First-principles data

ZrIBr (space group P-3m1); r²SCAN+rVV10; magnetic moment: 0.0 μB per atom
CdCrO3 (space group Pnma); r²SCAN+U; highest magnetic moment on any atom: 1.71 Bohr magnetons; magnetization: 0.00 T; energy of the lowest non-ferromagnetic order relative to the ferromagnetic state: -11 meV per magnetic atom
tetragonal ScNiAl (space group No. 91); r2SCAN; B0: 122 GPa
orthorhombic K2PtSe2 (space group No. 71); rev-vdW-DF2; average volume per atom: 27 A^3/atom
rhombohedral lithium yttrium iodide (space group No. 148); r²SCAN+rVV10; average volume per atom: 33 A^3/atom
AlVO4 (space group F-43m), no spin; r²SCAN+U; E_f: -2.7 eV/atom
MgSn2F6 (space group Pnnm); PBE; calculated smallest direct band-gap energy Eg,dir: 4.51 eV
orthorhombic Li2CrCl4 (space group No. 74); r²SCAN+U; magnetic moment: 0.0 μB per atom
monoclinic Cu7Mn2O8 (space group No. 12); the learned potential PET-OMATPES, at its own relaxed structure and not DFT's; MLIP equilibrium volume V0: 12.34 A^3/atom; ML-potential formation energy at its own relaxed geometry: -1.055 eV/atom; energy relative to competing phases after MLIP-only relaxation: 24 meV atom⁻¹
orthorhombic VCoGe (space group No. 62), without spin polarization; r2SCAN; elastic shear modulus: 95 GPa; Young's modulus: 248 GPa
monoclinic aluminium orthophosphate (space group No. 9); r²SCAN0; calculated smallest direct band-gap energy Eg,dir: 8.83 eV; crystallographic density Dx: 2.52 g/cm^3; ΔE vs. competing phases: 10 meV atom⁻¹ [expt.: AlPO4 (P3121): density 2.57 g/cm³ (printed as specific gravity)]
AcSCl (space group F-43m); r2SCAN; average volume per atom: 29 A^3/atom
monoclinic KMoF4 (space group No. 12); r2SCAN; highest magnetic moment on any atom: 1.66 Bohr magnetons; magnetization: 0.00 T; energy of the lowest non-ferromagnetic order relative to the ferromagnetic state: -30 meV per magnetic atom
Na2ZnS2 (space group Ibam); r²SCAN+rVV10; magnetic moment: 0.0 μB per atom
monoclinic Cu2CrCl5 (space group No. 8); PBE; average volume per atom: 22 A^3/atom
orthorhombic RbBi2IF6 (space group No. 44); HSE06; calculated smallest direct band-gap energy Eg,dir: 4.52 eV
hexagonal Zr2Nb3Sb3 (space group No. 193); PBE; highest magnetic moment on any atom: 0.06 Bohr magnetons; magnetization: 0.02 T; abs(P(EF)): 7 %; energy of the lowest non-ferromagnetic order relative to the ferromagnetic state: 1 meV per magnetic atom
D03 Fe3Ni; r2SCAN; elastic shear modulus: 91 GPa; Young's modulus: 235 GPa
rhombohedral Cs2LiCu3F12 (space group No. 166); r2SCAN; E_f: -2.2 eV/atom
tetragonal CsIBr (space group No. 139); r2SCAN; crystallographic density Dx: 3.76 g/cm^3; ΔE vs. competing phases: 6 meV atom⁻¹; E_coh: 2.46 eV/atom
rhombohedral CsHg2I5 (space group No. 155), start: r²SCAN; GW (G₀W₀@r²SCAN); calculated electronic band gap: 2.6 eV
monoclinic HgCH4 (space group No. 11); r²SCAN+D4; E_f: 0.1 eV/atom
rhombohedral LaAl(BO3)2 (space group No. 148), gap: HSE06, wavelength: 589, thickness: 500; r²SCAN with independent particles and HSE06's gap; ion-clamped dielectric constant within the independent-particle approximation (IPA): 3.02
inverse spinel cupric ferrite (space group No. 74); r2SCAN; crystallographic density Dx: 5.42 g/cm^3; E_coh: 4.91 eV/atom [expt.: CuFe2O4 (tetragonal spinel, I41/amd): density 5.35 g/cm³ (slow cooled)]
monoclinic Lu3AuO6 (space group No. 12); r2SCAN; E_f: -3.0 eV/atom
RbNaSn2 (space group P21/c); HSE06; calculated smallest direct band-gap energy Eg,dir: 1.12 eV
orthorhombic Cs2RbI3 (space group No. 63); HSEsol; calculated smallest direct band-gap energy Eg,dir: 4.76 eV; crystallographic density Dx: 4.18 g/cm^3
AgAl3Te5 (space group P1), no spin; r2SCAN; E_f: -0.5 eV/atom
AlF3 (space group Pm-3m); r2SCAN; crystallographic density Dx: 2.99 g/cm^3; ΔE vs. competing phases: 9 meV atom⁻¹ [expt.: AlF3 (trigonal, R-3c): density 3.1 g/cm³]
monoclinic FeH(OH)F2·H2O (space group No. 8); r²SCAN+rVV10; E_f: -1.5 eV/atom
hexagonal Zr2TiCu3 (space group No. 194); PBEsol; crystallographic density Dx: 7.53 g/cm^3; density of states at the Fermi level: 1.04 per eV per atom
cubic RbCu3V4O12 (space group No. 204); r2SCAN; magnetic moment: 0.0 μB per atom